Computed values

Q: What does HSE06 ΔSCF on r2SCAN geometries give for an In atom (with a share of the trapped electrons; neighbours O at 2.13, 2.16, 2.16, 2.29 and 2.30 Å; nearest metal Zn at 2.89 Å; 2.92 Å from the defect) at an O vacancy holding one H (charge -1; as H on metal; the missing O was bonded to 2 In and 2 Ga; nearest metals In at 2.0 Å, In at 2.3 Å, Ga at 2.3 Å, Ga at 2.3 Å and In at 2.9 Å) in amorphous multicomponent oxide with In, Ga and Zn cations in a mole ratio of 3:2:1 (remark: not checked against measurements; a learned potential made the glass; it may ionize in a larger cell; metals trap two of the electrons, and in HSE06 such forms are almost never as stable as charge +1; without the cell's charged background, about 0.2 eV higher per unit of positive charge)?
A: The In 3d core-level binding energy shift relative to the In average in the defect-free film is -0.87 eV.

Q: What does rev-vdW-DF2 give for Al(N(CH3)2)2(acac) on Al/Co-terminated CoAl(110) (acac: acetylacetonate) (remark: this method missed its lab check on binding energies)?
A: The harmonic Gibbs free energy of adsorption at 10 Pa and 200 °C is -0.80 eV, the harmonic Gibbs free energy of adsorption at 10 Pa and 300 °C is -0.43 eV and the harmonic Gibbs free energy of adsorption at 10 Pa and 400 °C is -0.05 eV.

Q: What does DD-r2SCAN give for a defect pair of an O interstitial and an O interstitial in monoclinic O2Zr (in its lowest form at each charge) (remark: not checked against measurements)?
A: The lowest principal value of the force dipole tensor at defect charge q = +2, Fermi level at the top of the valence band (positive when it dilates the crystal) is 3.7 eV, the middle eigenvalue of the elastic dipole tensor, charge state +2, E_F at the valence band maximum (positive for lattice expansion) is 12.6 eV and the P_max(q = +2, E_F = E_VBM), largest eigenvalue of the elastic dipole tensor (positive = expansion) is 15.6 eV.

Task: estimate the GGA-PBEsol result for random substitution of nitrogen by hydrogen in cubic NTi in Fm-3m, No. 225 (5.8 per 100 lattice sites, or 12% of the N sites).
Answer: root-mean-square displacement of atoms from their ideal lattice positions 0.04 Å and largest principal strain against the perfect crystal at equal volume (in any cell, uncertain by up to 2 points) 0.1 %